{"compound": "low-density a-InGaZnO4 model with ρ = 5.53 g·cm⁻³", "system": "Zn atom (bonded to 4 O; 3.90 Å from the defect) at an O vacancy (charge 0; the missing O was bonded to 2 In and 1 Ga; nearest metals Ga at 1.2 Å, In at 1.8 Å, In at 2.6 Å, Ga at 3.3 Å and Zn at 3.6 Å)", "method": "r²SCAN", "remark": "not checked against measurements; a learned potential made the glass; with the core hole its sign may differ", "initial-state zinc 1s core-electron binding energy minus its mean value in the film without defects [eV]": -0.18, "initial-state contribution to the Zn 1s binding energy shift, referenced to the same atom with no defect present [eV]": 0.09}